Calculations on CsUO₃I [#63] with r2SCAN yield a mean atomic volume of 26.9 Å^3/atom. Calculations on NaTh₃PbAs₃ (sodium thorium lead arsenide) [#221] with r2SCAN yield a mean atomic volume of 29.2 Å^3/atom. Calculations on intermetallic LiMgIn₄ [#140] with r2SCAN yield a mean atomic volume of 23.5 Å^3/atom. Calculations on Y₄PdTe₄ (yttrium palladium telluride) [#215] with r2SCAN yield a mean atomic volume of 28.0 Å^3/atom. Calculations on CuF₃ (copper fluoride) [#167] with r2SCAN yield a mean atomic volume of 11.1 Å^3/atom. Calculations on Heusler Cu2HfAl [Fm-3m] with r2SCAN yield a mean atomic volume of 14.6 Å^3/atom. With r2SCAN, we obtain for Ca₂NF [#227] a mean atomic volume of 15.3 Å^3/atom. Calculations on intermetallic ZrHg₅Cd₃ [#107] with r2SCAN+rVV10 yield a mean atomic volume of 21.6 Å^3/atom. Calculations on intermetallic PtInAl [#216] with r2SCAN yield a mean atomic volume of 19.6 Å^3/atom. With r2SCAN, we obtain for hexagonal Y₃Ge₅ [#190] a mean atomic volume of 21.5 Å^3/atom. Calculations on SrCaO₂ (strontium calcium oxide) [#166] with r2SCAN+rVV10 yield a mean atomic volume of 15.3 Å^3/atom. With r2SCAN, we obtain for NaPd₂Si₂ (sodium palladium silicide) [#139] a mean atomic volume of 16.9 Å^3/atom.